HSE06 on r2SCAN+rVV10 geometries gives a free-standing (110) film of 8 cation layers cut from monoclinic (P21/c) Hf0.5Zr0.5O2 (Hf and Zr in alternate planes, with 3 × (O replaced by NH) on each face per 38 Å² cell) (remark: not checked against measurements) a γ_surf (mean of both faces, relative to the crystal and free NH3 and H2O at 0 K) of 2.78 J m-2, an E_rel w.r.t. bulk monoclinic P21/c, NH3(g) and H2O(g) at 0 K of 828.9 meV per cation, a bulk energy difference ΔE, parent phase minus monoclinic (P21/c) phase of 0.1 meV per cation and a reaction energy relative to the bare film per O replaced by NH, with NH3 consumed and H2O released (negative if favorable) of 1.067 eV.

HSE06 on r2SCAN+rVV10 geometries predicts that a free-standing (100) film of 6 cation layers cut from polar orthorhombic (Pca21) ZrO2 (polar axis c, with 2 × (O added as a peroxide) on each face per 26 Å² cell) (remark: not checked against measurements) has a γ_surf (mean of both faces, relative to the crystal and free O2 at 0 K) of 2.01 J m-2, a relative energy ΔE taking the bulk m-phase (P21/c) and isolated O2 at 0 K as zero of 599.8 meV per cation, a bulk energy difference ΔE, parent phase minus monoclinic (P21/c) phase of 62.7 meV per cation, an adsorption energy per O atom as peroxide, relative to the bare film and O2 (negative if favorable) of 0.508 eV, a vacuum-level difference ΔE_vac between the two sides (absolute value) of 0.00 eV and a change in ionization potential relative to the bare film (from the bulk VBM, averaged over both surfaces) of 1.34 eV.

HSE06 on r2SCAN+rVV10 geometries gives a free-standing (100) slab of nonpolar orthorhombic (Pbcn) HfO2 with 6 cation layers (1 adsorbed H2O per face per 30 Å² surface unit cell, indices based on a 4.9 × 5.7 × 5.2 Å unit cell) (remark: the same calculation in r2SCAN+rVV10 missed its lab check) a γ_surf (mean of both faces, relative to the crystal and free H2O at 0 K) of 0.90 J m-2 and an energy of adsorption on the initially bare film, per H2O (negative when energetically favoured) of -1.924 eV.

r2SCAN on r2SCAN+rVV10 geometries gives a freestanding (100)-oriented rutile TiO2 (P42/mnm) film 6 cation layers thick (2×2 cell, with 1 × (O replaced by 2 F) on each face per 54 Å² cell) (remark: not checked against measurements) a γ_surf (mean of both faces, relative to the crystal and free HF and H2O at 0 K) of 0.44 J m-2, a reaction energy relative to the bare film per O replaced by 2 F, consuming HF and releasing H2O (negative if favorable) of -1.616 eV and a vacuum-level difference ΔE_vac between the two sides (absolute value) of 0.03 eV.